DFT results

crystal	symmetry	functional	mass density [g/cm³]	DOS at the Fermi level [per eV per atom]
bismuth nitride	#129	r²SCAN+D4	9.43	0.096